1. tetragonal P4mm PbZr0.5Ti0.5O3(001) ferroelectric capacitor with Cr(001) electrodes under short-circuit boundary conditions, 16 cation planes thick, ending in (Zr,Ti)O2 below and PbO above, ordered alloy, bcc Cr strained to fit the film, abrupt single-domain model, polarized toward the top interface, at the interface that the polarization points toward: r2SCAN+rVV10 (remark: not checked against measurements) distance from the film's outermost cations to the electrode's first plane 2.18 Å, buckling of the electrode's first plane 0.45 Å, Bader charge of the nearer half of the electrode 1.67 e/nm², mean Bader charge of the film's outermost O -1.26 e, greatest height of the film's O beyond its outermost cations -0.01 Å
2. (0001)-oriented wurtzite Ga0.67Sc0.33N between short-circuited aluminum-terminated RhAl(001) electrodes, 8 cation planes thick, ordered alloy with zigzag chains of the rarer cation, CsCl-type RhAl strained to fit the film, abrupt single-domain model, at the interface that the polarization points toward: r2SCAN+rVV10 (remark: not checked against measurements) distance from the film's outermost cations to the electrode's first plane 2.69 Å, buckling of the electrode's first plane 0.22 Å, Bader charge of the nearer half of the electrode 0.80 e/nm², mean Bader charge of the film's outermost N -1.66 e, greatest height of the film's N beyond its outermost cations -0.57 Å